Calculated properties

When MnIr₃ (Cmcm) is calculated with SCAN, the V/N is 13.3 A^3/atom. We ran LDA on ordered Hf₀.₅Zr₀.₅S₂ (Pmmn) and found that its formation energy is -1.52 eV per atom.